First-principles data

Crystal & System & Theory & Remark & Result \\
\hline
Si vacancy near the interface of ZrO2/SiO2 on (001)-oriented Si & 7.2 Å into the Si from interface 1, the upper (001) face of Si against SiO2, at a site bonded to 4 Si & DFT-r2SCAN & one site in one model; the defect moves or rebonds away from this site; not converged with the cell's size; the same calculation in HSE06 missed its lab check & (-1/-2) charge transition level above the Si VBM 0.56 eV \\
W on Si's site near the interface of Si4O5N2 on Si(001) & 1.4 Å into the amorphous Si4O5N2 from interface 2, at a site bonded to 1 N + 3 O & HISS & one site in one model; includes a wider rearrangement of the stack; its rebonding leaves an atom further out short of a bond; the same calculation in HSE06 missed its lab check & (0/-1) charge transition level above the Si VBM 0.94 eV \\
nitrogen vacancy near the Si2N2O/Si(001) interface & 0.2 Å into the Si from interface 1 & DFT-HSE06 & one site in one model; this method missed its lab check & (0/-1) charge transition level above the Si VBM 0.76 eV \\
O vacancy near the interface of HfO2/SiO2 on the Si(001) substrate & 2.3 Å into the amorphous SiO2 from interface 3, the second interface of SiO2 with HfO2, at a site bonded to 2 Si & HISS & one site in one model; includes a wider rearrangement of the stack; not converged with the cell's size; the same calculation in HSE06 missed its lab check & (+2/0) charge transition level above the Si VBM 0.20 eV \\
Hf-for-Si substitution near the HfO2/Si(001) interface & 2.7 Å into the Si from interface 2, the lower (001) face of Si against HfO2, at a site bonded to 4 Si & HISS & one site in one model; one charge is only metastable; includes a wider rearrangement of the stack; not converged with the cell's size; its depth differs with its charge & (+2/+1) charge transition level above the Si VBM -0.35 eV \\
normal near-interfacial Si-Si bond (F added) in SiO2-on-Si(001) model 2 & 1.9 Å into the Si from interface 1 & DFT-r2SCAN & one site in one model; the passivant doesn't stay bonded at the defect; the defect moves or rebonds away from this site; its rebonding leaves an atom further out short of a bond; the same calculation in HSE06 missed its lab check & (+1/-1) charge transition level above the Si VBM 0.65 eV \\
interstitial H near the interface of Hf0.5Zr0.5O2/SiO2 on Si(001) & 2.3 Å into the amorphous Hf0.5Zr0.5O2 from interface 2, the first interface of SiO2 with Hf0.5Zr0.5O2, bonded to 1 O at charge +1, bonded to 2 Hf at charge -1 & HISS & one site in one model; includes a wider rearrangement of the stack; not converged with the cell's size; the same calculation in HSE06 missed its lab check & (+1/-1) charge transition level above the Si VBM 1.17 eV \\
near-interfacial V_N (F added) in Si3N4/Si(001) & 2.1 Å into the amorphous Si3N4 from interface 1 & DFT-r2SCAN & one site in one model; one charge is only metastable; includes a wider rearrangement of the stack; the defect moves or rebonds away from this site; the same calculation in HSE06 missed its lab check & (0/-1) charge transition level above the Si VBM 2.06 eV \\
interstitial H near the interface of Al2O3 on Si(001) & 7.9 Å into the Si from interface 2, the lower (001) face of Si against Al2O3, bonded to 2 Si at charge +1, bonded to 1 Si at charge -1 & TASK & one site in one model; a metastable level in HSE06; the same calculation in HSE06 missed its lab check & (0/-1) charge transition level above the Si VBM 0.56 eV \\